First-principles data

manganese diselenide (MnSe$_2$) in No. 62, on the lattice of MnS2 | DFT-PBE | magnetic moment: 0.00 μB/atom [observed: MnSe2 (P-3m1): saturation moment per atom 1.3 μB (monolayer, film, approximate, MBE-grown on GaSe-seeded GaAs)]
CrMnSTe in P3m1 | revPBE | magnetic moment: 0.23 μB/atom